DFT results

r²SCAN ΔSCF on r²SCAN+rVV10 geometries predicts that a C atom (in CH3AlCl; bonded to 3 H and Al) of the adsorbed product of the step O-H* + AlMe2Cl → O-AlMeCl* + CH4 on (101)-oriented α-cristobalite SiO2 with a single-silanol surface concentration of 4.9 × 10¹⁴ cm⁻² (coverage 0.61 per nm²) (remark: its lab check passed, but had no case like this; the product may have lower forms) has a core-level C 1s binding energy (from the vacuum level of the adsorbate-free surface, calibrated to one measured line) of 289.27 eV.